Simulation summary

beta-AgAlO2 (+1% uniaxial deformation along [010]) was studied in PET-MAD-S 1.6+D3(BJ) (machine-learned potential), where its energy relative to the unstrained structure equals 0.414 meV/atom and its longitudinal stress in uniaxial tension (+) or compression (−) equals 1.035 GPa. Within AM05, BaBiSe2F (space group P4/nmm) (remark: doubtful: it includes the strain energy of another functional's geometry) is found to have an E_f of -1.9 eV per atom. Within PBEsol+SOC, MgNi5 (space group P-62m, No. 189) is found to have a net spin moment of 0.3 Bohr magnetons per atom. Ca4Au3Sb (space group I4/mmm, No. 139) was studied in r2SCAN, where its incompressibility equals 52 GPa. Y3GaO (space group Pm-3m, No. 221) was studied in MACE-MPA-0 (machine-learned potential) (remark: without LO-TO splitting), where its highest-frequency Γ mode without LO–TO splitting equals 378 cm⁻¹. Within rVV10, C2H4N2Te2 (space group P21/c, No. 14) is found to have an electron band mass of 1.17 m_e. Within PBEsol, CdSnBi2 (space group Fm-3m) is found to have a lowest zone-center optical phonon frequency (negative if imaginary) of 58.36 cm⁻¹. BaGa2Se4 (space group Cccm, No. 66) ((010)-plane biaxial strain: +1.5%) was studied in PBEsol, where its electron band mass equals 0.37 m_e. Within HSE06, ZrTa3Pt2Ge4 (space group P1, No. 1) (P1 ordering, 44% unlike pairs) is found to have a calculated VBM–CBM gap of 0.0 eV. Within PBEsol, WVO4 (space group I41md, No. 109) is found to have a volume per atom of 10 Å^3/atom. Within LDA (VWN), InMn2Rh3 (space group P4/mmm, No. 123) (+0.8% uniaxial deformation along [001]) is found to have a calculated VBM–CBM gap of 0.0 eV. HfIr6Sn (space group Cmmm) (Cmmm order) was studied in PET-MAD-S 1.6 (machine-learned potential), where its E_f equals -0.4 eV per atom. Within PBEsol, ordered Cd0.25Zn0.5Hg0.25Se0.75Te0.25 (space group Cc, No. 9) is found to have a volume per atom of 27 Å^3/atom. TaNbRu4 (space group P-3m1) was studied in PET-OMat-S (machine-learned potential), where its incompressibility equals 257 GPa. Within rev-vdW-DF2, PbP (space group P-3m1) is found to have an electronic density of states near the Fermi level (within about 0.2 eV) of 0.603 states/eV per atom and an average Fermi velocity of 7.275 10⁵ m/s. MgPbHg6Se8 (space group Pm) was studied in r2SCAN, where its volume per atom equals 30 Å^3/atom.